Computed values

r2SCAN+rVV10 predicts that the band of the antisymmetric Ge-H stretch of GeH3 bonded to Ge (4 modes per cell) at the reacting site after the step Ge2H6(g) → GeH3* + GeH3* (at the two atoms of one dimer (bare Ge and bare Ge)) on otherwise H-covered Si(001)-2×1 (2.4 nm² cell) (remark: the product may have lower forms) has a harmonic vibrational frequency of the band's lowest mode of 2137 cm-1 and a harmonic frequency ω of the band's highest-frequency mode of 2147 cm-1.
r2SCAN+rVV10 gives the band of the rock of CH3 bonded to N (the higher in wavenumber of 2 such; 3 modes per cell) at the reacting site before the step O-H* + O-Hf(NEtMe)3* → (O)2Hf(NEtMe)2* + HNEtMe (earlier: Hf(NEtMe)4 binds at O-H and loses NEtMe as HNEtMe) on amorphous SiO2 with 4.1 OH per nm² (1.5 nm² cell) (remark: such values missed their lab check in r2SCAN+rVV10; one small patch, and a learned potential made the glass) a harmonic vibrational frequency of the band's lowest mode of 1224 cm-1, a harmonic frequency ω of the band's highest-frequency mode of 1251 cm-1, a harmonic wavenumber for polarization perpendicular to the surface of 1235 cm-1 and a harmonic IR band position for light polarized parallel to the surface of 1241 cm-1.
r2SCAN+rVV10 gives the band of the bend of OH bonded to two Al (the lower in wavenumber of 2 such; 2 modes per cell) at the reacting site before the step O-H* + Hf(OMe)4 → O-Hf(OMe)3* + MeOH on hydroxylated α-Al2O3(0001), with 15.3 bridging OH per nm² (1.4 nm² cell) (remark: such values missed their lab check in r2SCAN+rVV10; less sure, as it couples to atoms that were held) a harmonic vibrational frequency of the band's lowest mode of 779 cm-1 and a harmonic frequency ω of the band's highest-frequency mode of 796 cm-1.
r2SCAN+rVV10 predicts that the band of the scissor of NH2 bonded to Al (2 modes per cell) at the reacting site before the step N-H* + SiMe3(NMe2) → N-SiMe3* + HNMe2 on (10-10) face of AlN whose topmost Al atoms each carry one NH2 and whose topmost N atoms each carry one H (simulation cell of 0.9 nm²) has a harmonic vibrational frequency of the band's lowest mode of 1564 cm-1 and a harmonic frequency ω of the band's highest-frequency mode of 1581 cm-1.
r2SCAN+rVV10 predicts that the band of the symmetric N-C stretch of CH3 bonded to N (mixed with the rock of CH3 bonded to N; 3 modes per cell) at the reacting site after the step O-H* + Hf(NMe2)4 → O-Hf(NMe2)3* + HNMe2 on Ge(100)-(2×1) with 0.5 ML OH and 0.5 ML H (one of each on every dimer, OH all on one side of the row) (simulation cell of 1.3 nm²) (remark: the product may have lower forms) has a harmonic vibrational frequency of the band's lowest mode of 948 cm-1 and a harmonic frequency ω of the band's highest-frequency mode of 983 cm-1.
r2SCAN+rVV10 predicts that the band of the antisymmetric deformation of CH3 bonded to O (6 modes per cell) at the reacting site after the step O-H* + Hf(OMe)4 → O-Hf(OMe)3* + MeOH on hydroxylated monoclinic HfO2(-111), with 2.3 terminal OH and 2.3 bridging OH per nm² (1.3 nm² cell) (remark: such values missed their lab check in r2SCAN+rVV10; the product may have lower forms) has a harmonic vibrational frequency of the band's lowest mode of 1480 cm-1 and a harmonic frequency ω of the band's highest-frequency mode of 1506 cm-1.
r2SCAN+rVV10 gives the band of the C-H stretch of CH bonded to C and Si (2 modes per cell) at the reacting site after the step C2H2(g) → C2H2* (at the two atoms of one dimer (bare Si and bare Si)) on otherwise H-covered 3C-SiC(001)-2×1 (1.5 nm² cell) (remark: the product may have lower forms) a harmonic vibrational frequency of the band's lowest mode of 3069 cm-1, a harmonic frequency ω of the band's highest-frequency mode of 3092 cm-1, a harmonic wavenumber for polarization perpendicular to the surface of 3092 cm-1 and a harmonic IR band position for light polarized parallel to the surface of 3069 cm-1.
r2SCAN+rVV10 predicts that the band of the C-H stretch of CH bonded to two C and Ru (the higher in wavenumber of 2 such; 3 modes per cell) at the reacting site after the step aniline → NHPh* + H* (aniline dissociates at a bond to H) on pristine Ru(0001) slab (simulation cell of 1.0 nm²) (remark: such values missed their lab check in r2SCAN+rVV10; the product may have lower forms) has a harmonic vibrational frequency of the band's lowest mode of 3120 cm-1 and a harmonic frequency ω of the band's highest-frequency mode of 3141 cm-1.